W(110) surface with a 1/2 ML (2×1) oxygen overlayer in threefold sites, surface W atom (bonded to H, O and 10 W; 1.1 Å below the adsorbate-free surface's top heavy atom) beside the adsorbed product of the step NH3 → NH2* + H* (NH3 dissociates at a bond to H), adsorbed at an areal density of 0.88/nm² | r2SCAN ΔSCF on r2SCAN+rVV10 geometries (remark: its lab check passed, but had no case like this; the product may have lower forms) | W 4f7/2 core-level binding energy (CLBE, Fermi-level reference, aligned to one measured peak) 31.58 eV | EB(W 4f7/2) − EB(substrate W 4f7/2) 0.19 eV | initial-state component of the W 4f7/2 binding energy shift with respect to the substrate line 0.30 eV | core-hole screening contribution to the W 4f7/2 BE shift relative to the substrate signal -0.11 eV